compound	method	remark	result	lab value
Cu(001) bonded to CaO(110)	r2SCAN+rVV10 with HSE06 band edges	-	n-type Schottky barrier height 2.15 eV	-
LaGe contact to Si(110)	r2SCAN with HSE06 band edges	-	n-type Schottky barrier height 0.465 eV; p-type Schottky barrier height 0.654 eV	-
CoSi(100) (P213)/Ca4Sb2O(001) (I4/mmm) stack	r2SCAN+rVV10 with HSE06 band edges	this method failed a lab check: a barrier's change between two metals on one substrate	n-type Schottky barrier height 0.537 eV; p-type Schottky barrier height 0.827 eV	-
Cu(100) (Fm-3m)/TlI(010) (Cmcm) stack	r2SCAN+rVV10 with HSE06 band edges	this method failed a lab check: a barrier's change between two metals on one substrate	n-type Schottky barrier height 0.624 eV; p-type Schottky barrier height 1.63 eV	-
W contact to CdSe(10-10)	r2SCAN with HSE06 band edges	this method failed a lab check: a barrier's change between two contacts on one III–V crystal; this method failed a lab check: a barrier's change between two nitrides or other such compounds on Si or Ge	n-type Schottky barrier height -0.353 eV; p-type Schottky barrier height 1.77 eV	-
Ti on AlGaSb2(001)	r2SCAN with HSE06 band edges	this method failed a lab check: a barrier's change between two contacts on one III–V crystal; this method failed a lab check: a barrier's change between two nitrides or other such compounds on Si or Ge	n-type Schottky barrier height 0.381 eV; p-type Schottky barrier height 0.467 eV	-
Ga contact to In2AsP(110)	r2SCAN with HSE06 band edges	this method failed a lab check: a barrier's change between two contacts on one III–V crystal; this method failed a lab check: a barrier's change between two nitrides or other such compounds on Si or Ge	n-type Schottky barrier height 0.0531 eV; p-type Schottky barrier height 0.698 eV	-
P21/m NbSe3(10-2) on R-3m RbNdS2(0001)	r2SCAN+rVV10 with HSE06 band edges	this method failed a lab check: a barrier's change between two metals on one substrate; 4f levels left out	n-type Schottky barrier height 2.78 eV; p-type Schottky barrier height 0.292 eV	-
Os(10-11) (P63/mmc)/MgAl2O4(111) (Fd-3m) stack	r2SCAN+rVV10 with HSE06 band edges	this method failed a lab check: a barrier's change between two metals on one substrate	n-type Schottky barrier height 3.34 eV; p-type Schottky barrier height 3.93 eV	-
monolayer SnO on RuAl(110)	r2SCAN+rVV10 with HSE06 band edges	the sheet didn't stay whole; this method failed a lab check: a barrier's change between two contacts, against spectra	n-type Schottky barrier height 1.99 eV; p-type Schottky barrier height 2.00 eV	-
Cr(100)/monolayer MoS2 junction	r2SCAN+rVV10 with HSE06 band edges	the sheet didn't stay whole; this method failed a lab check: a barrier's change between two contacts, against spectra	n-type Schottky barrier height 0.992 eV; p-type Schottky barrier height 1.09 eV	-
Co2Si(100) (Pnma)/Ca3BiN(110) (Pm-3m) stack	r2SCAN+rVV10 with HSE06 band edges	this method failed a lab check: a barrier's change between two metals on one substrate	n-type Schottky barrier height 0.456 eV	-
La contact to GaP(110)	r2SCAN with HSE06 band edges	this method failed a lab check: a barrier's change between two contacts on one III–V crystal; this method failed a lab check: a barrier's change between two nitrides or other such compounds on Si or Ge	n-type Schottky barrier height 0.986 eV; p-type Schottky barrier height 1.25 eV	-
Co(0001) bonded to Li3PO4(110)	r2SCAN+rVV10 with HSE06 band edges	-	n-type Schottky barrier height 4.89 eV	-
ScGe contact to Ge(001)	r2SCAN with HSE06 band edges	-	n-type Schottky barrier height 0.416 eV; p-type Schottky barrier height 0.237 eV	-
Pnma Cr3C(010) on Fm-3m Be2C(111)	r2SCAN+rVV10 with HSE06 band edges	this method failed a lab check: a barrier's change between two metals on one substrate	n-type Schottky barrier height 0.891 eV; p-type Schottky barrier height 1.02 eV	-
PdSb2(100) (Pa-3)/LuNiSb(110) (F-43m) stack	r2SCAN+rVV10 with HSE06 band edges	this method failed a lab check: a barrier's change between two metals on one substrate	n-type Schottky barrier height 0.355 eV; p-type Schottky barrier height -0.0112 eV	-
TiSi2(010) (Cmcm)/HfO2(110) (Fm-3m) stack, coincidence cell 2	r2SCAN+rVV10 with HSE06 band edges	this method failed a lab check: a barrier's change between two metals on one substrate	n-type Schottky barrier height 1.30 eV; p-type Schottky barrier height 4.14 eV	-
Pt(110) (Fm-3m)/Si3Ge(112) (P-4m2) [diamond structure (110)] stack	r2SCAN+rVV10 with HSE06 band edges	this method failed a lab check: a barrier's change between two metals on one substrate	n-type Schottky barrier height 0.592 eV; p-type Schottky barrier height 0.233 eV	-
Cmcm V2B3(111) on I4/mmm Ba2ZrS4(101)	r2SCAN+rVV10 with HSE06 band edges	this method failed a lab check: a barrier's change between two metals on one substrate	n-type Schottky barrier height -0.523 eV; p-type Schottky barrier height 1.88 eV	-
ZrTe3(10-1) (P21/m)/ZnAl2O4(110) (Fd-3m) stack, coincidence cell 4	r2SCAN+rVV10 with HSE06 band edges	this method failed a lab check: a barrier's change between two metals on one substrate	n-type Schottky barrier height 1.93 eV; p-type Schottky barrier height 4.11 eV	-
Cr on ZnSe(110)	r2SCAN with HSE06 band edges	this method failed a lab check: a barrier's change between two contacts on one III–V crystal; this method failed a lab check: a barrier's change between two nitrides or other such compounds on Si or Ge	n-type Schottky barrier height 0.856 eV; p-type Schottky barrier height 1.43 eV	Cr on ZnSe: Schottky barrier for electrons = 1.26 eV (Cr/Au contact, vapour-phase-grown ZnSe)
NbN(10-10) (P-6m2)/LaVO4(011) (P21/c) stack	r2SCAN+rVV10 with HSE06 band edges	this method failed a lab check: a barrier's change between two metals on one substrate	n-type Schottky barrier height 2.00 eV; p-type Schottky barrier height 3.12 eV	-
Cmcm Y3Ge4(001) on P63/mmc LiO(0001)	r2SCAN+rVV10 with HSE06 band edges	this method failed a lab check: a barrier's change between two metals on one substrate	n-type Schottky barrier height 2.23 eV; p-type Schottky barrier height 2.13 eV	-